Computed values

1. HfPt<sub>2</sub>Cu intermetallic, thin (100)-oriented layer, about 8 Å thick ({110} on the underlying tetragonal axes), with Zn for the outermost Cu: MS-B86bl work function φ 4.5 eV
2. MgIrZn, (110) film, about 9 Å thick, with Cd for the outermost Mg: DFT (PBEsol) work function φ 4.7 eV
3. yttrium antimonide (Y<sub>2</sub>Sb) (P4/nmm), (100) face, 11.0 Å film: HSE06 hybrid DFT work function φ 3.3 eV
4. CoPt2Cu (R-3m), (11-20) surface, 13.4 Å film: BEEF-vdW work function φ 5.0 eV
5. ZrNi<sub>2</sub>In<sub>5</sub> intermetallic (I4/mmm), (100) face, 4.3 Å film: DFT (PBEsol) work function φ 4.2 eV
6. nickel zirconium phosphide (NiZrP<sub>2</sub>) (P4/nmm), (100) face, 7.2 Å film: AM05 work function φ 4.3 eV
7. yttrium ruthenium silicide (YRuSi) (P4/nmm), (100) face, 18.7 Å film: HSE06 hybrid DFT work function φ 3.7 eV
8. scandium phosphide (Sc<sub>3</sub>P) (Pnma), (010) face, 4.1 Å film: DFT (PBEsol) work function φ 3.2 eV
9. PuRu intermetallic (Pm-3m), (110) face, 14.1 Å film: r2SCAN meta-GGA (remark: doubtful) work function φ 3.1 eV
10. AlCu intermetallic (P2<sub>1</sub>/m), (010) face, 10.0 Å film: MS-PBEl work function φ 4.6 eV
11. PtAu<sub>3</sub> intermetallic, thin (11-20)-oriented layer, about 7 Å thick ({110} on the underlying cubic axes), with Ni for the outermost Au: HSE06 hybrid DFT (remark: doubtful) work function φ 4.4 eV
12. PdNi<sub>5</sub> intermetallic (P-6m2), (11-20) face, 5.1 Å film: DFT (PBEsol) work function φ 4.7 eV